{"compound": "Cu2GaBS4", "space_group": "I-42m", "method": "r²SCAN+rVV10", "shear modulus μ [GPa]": 49, "modulus of elasticity [GPa]": 127}
{"compound": "Mn3Fe5", "space_group": "Cmmm", "method": "r²SCAN", "shear modulus μ [GPa]": 59, "modulus of elasticity [GPa]": 151}
{"compound": "Ti3Zn2N", "space_group": "P4132", "method": "GGA-PBEsol", "shear modulus μ [GPa]": 102, "modulus of elasticity [GPa]": 253}
{"compound": "CuBC4N4", "space_group": "P-43m", "method": "r²SCAN", "shear modulus μ [GPa]": 7, "modulus of elasticity [GPa]": 21}
{"compound": "In2BiSb", "space_group": "I-42d", "method": "r²SCAN+rVV10", "shear modulus μ [GPa]": 19, "modulus of elasticity [GPa]": 51}
{"compound": "InAsS4", "space_group": "I-4", "method": "r²SCAN", "shear modulus μ [GPa]": 11, "modulus of elasticity [GPa]": 27}
{"compound": "Hf3ZnO", "space_group": "Pm-3m", "method": "r²SCAN", "shear modulus μ [GPa]": 19, "modulus of elasticity [GPa]": 55}
{"compound": "BaSc2F8", "space_group": "C2", "method": "r²SCAN", "shear modulus μ [GPa]": 24, "modulus of elasticity [GPa]": 62}
{"compound": "Co5Ni", "space_group": "P-62m", "method": "r²SCAN", "shear modulus μ [GPa]": 88, "modulus of elasticity [GPa]": 235}
{"compound": "Cu(AsF6)F", "space_group": "Imma", "method": "r²SCAN+U", "shear modulus μ [GPa]": 13, "modulus of elasticity [GPa]": 32}
{"compound": "MgTi3O6", "space_group": "R-3", "method": "r²SCAN+U", "shear modulus μ [GPa]": 90, "modulus of elasticity [GPa]": 225}
{"compound": "BaAg2O2", "space_group": "P-3m1", "method": "r²SCAN", "shear modulus μ [GPa]": 27, "modulus of elasticity [GPa]": 73}